First-principles data

Compound, Space group, Method, Remark, Result
rhombohedral CrV6Sb3O24, "R3, No. 146", DFT-HSE06, -, computed E_g (direct) 3.58 eV; computed E_g^SOC 3.45 eV
orthorhombic Pd2S3, "Cmcm, No. 63", DFT-HSE06, -, computed E_g (direct) 1.11 eV; computed E_g^SOC 1.08 eV
henmilite (Ca2Cu[B(OH)4]2(OH)4), P-1, r2SCAN+U, -, computed E_g (direct) 2.71 eV
orthorhombic In2ZrF11, "Ibam, No. 72", DFT-HSE06, -, computed E_g (direct) 3.04 eV
Sr3PtGa10O20, C2/m, DFT-r2SCAN, -, computed E_g (direct) 2.84 eV; computed E_g^SOC 2.50 eV
K2Y4Cu4S9, C2/m, DFT-HSE06, -, computed E_g (direct) 2.02 eV; computed E_g^SOC 1.82 eV
tetragonal NaAuO, "I4/mmm, No. 139", DFT-HSE06, -, computed E_g (direct) 2.72 eV; computed E_g^SOC 1.92 eV; computed minimum vertical band gap in the presence of SOC 2.34 eV
orthorhombic Ca2YGaTe5, "Cmc21, No. 36", DFT-HSE06, -, computed E_g (direct) 1.39 eV; computed E_g^SOC 1.13 eV; computed minimum vertical band gap in the presence of SOC 1.13 eV
tetragonal Ba2CuF6, "I4/mmm, No. 139", DFT-HSE06, -, computed E_g (direct) 4.36 eV
KTlSiSeS2, C2/m, DFT-HSE06, -, computed E_g (direct) 2.99 eV; computed E_g^SOC 2.61 eV; computed minimum vertical band gap in the presence of SOC 2.81 eV
rhombohedral Rb2Pt(OH)6, "R-3, No. 148", DFT-HSE06, -, computed E_g (direct) 4.26 eV; computed E_g^SOC 4.22 eV; computed minimum vertical band gap in the presence of SOC 4.22 eV
AuInSe2, P-1, DFT-HSE06, -, computed E_g (direct) 1.69 eV; computed E_g^SOC 1.56 eV; computed minimum vertical band gap in the presence of SOC 1.68 eV
Mg2(O2)F5, Cmmm, DFT-HSE06, -, computed E_g (direct) 2.25 eV
monoclinic MnOF, "C2, No. 5", r2SCAN+U, -, computed E_g (direct) 0.10 eV
cubic Pt2Ga2O7, "Fd-3m, No. 227", DFT-r2SCAN, -, computed E_g (direct) 3.24 eV; computed E_g^SOC 3.16 eV
tetragonal Ra2NiCoS4, "P4mm, No. 99", DFT-HSE06, -, computed E_g (direct) 1.45 eV
trigonal RbLi2AcSb2, "P-3m1, No. 164", DFT-HSE06, -, computed E_g (direct) 1.70 eV; computed E_g^SOC 1.08 eV; computed minimum vertical band gap in the presence of SOC 1.46 eV
trigonal TlZnScCl6, "P-31c, No. 163", r2SCAN+rVV10, -, computed E_g (direct) 3.45 eV; computed E_g^SOC 3.39 eV
triclinic SrCaSmBiO6, "P-1, No. 2", DFT-HSE06, 4f levels left out, computed E_g (direct) 3.87 eV; computed E_g^SOC 3.63 eV; computed minimum vertical band gap in the presence of SOC 3.88 eV
BaFe2GeN2, P21/m, DFT-HSE06, -, computed E_g (direct) 0.51 eV
Zn3B7O13F, R3c, DFT-r2SCAN, -, computed E_g (direct) 5.04 eV
monoclinic RbNbOBr4, "C2, No. 5", DFT-HSE06, -, computed E_g (direct) 2.89 eV; computed E_g^SOC 2.73 eV; computed minimum vertical band gap in the presence of SOC 2.75 eV
monoclinic K3LiNiO4, "C2/c, No. 15", DFT-HSE06, -, computed E_g (direct) 1.48 eV
triclinic C34H22N2S6, "P-1, No. 2", DFT-HSE06, -, computed E_g (direct) 1.09 eV; computed E_g^SOC 0.92 eV